compound, symmetry, theory, volume [Å³ per atom]
Co4 Ni1 Pt1, Pmm2, BEEF-vdW, 12.0
Al4 Co1 Ni1 Ru2, I-4m2, vdW-DF2, 13.4